Simulation summary

formula & symmetry & case & functional & result \\
\hline
tetragonal V3Cr2Ru (110) surface & P4/mmm & d_slab = 6.2 Å & PET-OMat-S (machine-learned potential) & E_surf 2.97 J m-2 \\
YScAg4 & Cmmm & (100) surface, 5.1 Å film & DFT-PBEsol & work function φ 3.63 eV \\